According to DFT (r2SCAN), monoclinic zinc aluminum tin nitride ZnAl2SnN4 in Pc, No. 7 has an elastic shear modulus of 99 GPa and a tensile modulus of 251 GPa.

According to the Boltzmann equation for a metal (r2SCAN, scaled by Ziman's formula, with PBEsol's spin-orbit correction), rhombohedral B4 Hf2 N1 Zr1 in R-3m, No. 166 (spin-orbit: if heavy) has an electrical resistivity due to phonon scattering at 77 K in the Ziman approximation, using r2SCAN with any correction for spin-orbit interaction of 1.10 μΩ cm.

According to r2SCAN+U, monoclinic hafnium molybdenum oxide HfMoO4 in C2/m, No. 12 has a bulk modulus B_0 of 230 GPa.

According to hybrid DFT (HSE06), tetragonal As4 Mg1 Si2 Zn1 in I-4, No. 82 has a calculated minimum direct band gap of 1.81 eV.

At the DFT (PBEsol) level, the (111) surface of Li4Mg4Pt3AuIn4 in P-43m (another cut) shows a surface energy σ of 1.0 J m-2.

At the r2SCAN+U level, tetragonal magnesium iron fluoride Mg2FeF6 in P4_2/mnm, No. 136 shows an elastic shear modulus of 46 GPa and a tensile modulus of 120 GPa.

According to DFT (r2SCAN), ScTaIr2Sb2 in I-42d has an elastic shear modulus of 75 GPa and a tensile modulus of 196 GPa.

At the DFT (r2SCAN) level, tetragonal strontium platinum antimonide Sr4PtSb2 in I-42d, No. 122 shows an elastic shear modulus of 18 GPa and a tensile modulus of 46 GPa.

At the DFT (r2SCAN) level, trigonal Ba3 Nb6 O26 Si4 in P31m, No. 157 shows a bulk modulus B_0 of 93 GPa.

At the r2SCAN+rVV10 level, rhombohedral ordered Mg0.375Cd0.625Se2 in R-3, No. 148 shows a ρ of 5.57 g/cm^3, a formation energy with respect to competing phases of 13 meV/atom and a crystal binding energy relative to isolated atoms of 2.97 eV atom⁻¹.

At the DFT (r2SCAN) level, a (112)-oriented orthorhombic Ta-Ni-Ir compound TaNiIr surface in Pnma, No. 62 (without spin polarization) shows a workfunction of 4.3 eV.

At the r2SCAN+D4 level, Nb3TeBr3Cl4 in P3m1 shows a volume of 27 Å³ per atom.